DFT results

When a Pd-for-Si substitution in K2NiF4-type Ca2SiO4 (substituted fraction x = 1/5) is calculated with r2SCAN+SOC (remark: doubtful: it includes the strain energy of another functional's geometry), the substitution energy is 8.33 eV.